Simulation summary

amorphous Si3N4 with 4.3 NH2 and 4.3 NH per nm², MoO2Cl2 adsorbed on a full inhibitor layer of butyltrihydroxysilane (bound by Si(nBu)(OH)3 + NH2* → SiC4H11O3* + NH3; 3.4 per nm²), 1.16 nm² cell by ωB97M-V//r²SCAN+rVV10 (remark: not checked against measurements; one patch of a glass that a learned potential made; the slab has a lower form) -> E$_{ads}$ of the molecule (negative = bound) -0.69 eV